Simulation summary

At the DFT-r2SCAN level, cleavage fracture on a (111) plane decorated with Ga_Cu substitutional defects in Cu in Fm-3m, cubic (4.52 Ga per nm² or 1 per 4 primitive cells of the plane, neutral cell, cut between atomic planes 2.06 Å apart) (remark: not checked against measurements) shows an ideal work of separation to form two relaxed surfaces of 2.74 J/m^2.
At the PBEsol on rescaled r2SCAN geometries level, cleavage fracture on a (111) plane decorated with Au_Al substitutional defects in Al in Fm-3m, cubic (3.63 Au per nm² or 1 per 4 primitive cells of the plane, neutral cell, cut between atomic planes 2.30 Å apart) (remark: not checked against measurements) shows an ideal work of separation to form two relaxed surfaces of 1.859 J/m^2.